DFT results

According to r²SCAN+rVV10, the band of the O-H stretch of hydrogen-bonded OH bonded to Hf and Si (one mode per cell) at the reacting site before the step O-HfBr3* + H → O-HfBr2* + HBr (earlier: HfBr4 binds at O-H and loses Br as HBr) on α-cristobalite SiO2(101) with 4.9 single silanols per nm² (1.6 nm² cell) (remark: such values missed their lab check in r2SCAN+rVV10) has a ν̃_harm of 3511 1/cm and a harmonic frequency with H replaced by D of 2557 1/cm.